{"formula": "a Si dangling bond (backed by three O) near the interface of SiO2 on the polar faces of 4H-SiC", "case": "4.6 Å into the amorphous SiO2 from interface 1, the Si face, (0001), of 4H-SiC against SiO2, total charge 0, reaction: Si• + H2O → Si-OH + H", "xc": "RPBE", "remark": "one path at one site in one model; not checked against measurements", "energy of the initial state relative to the neutral dangling bond alone and H2O in the gas [eV]": 0.23, "energy of the final state relative to the neutral dangling bond alone and H2O in the gas [eV]": 0.02}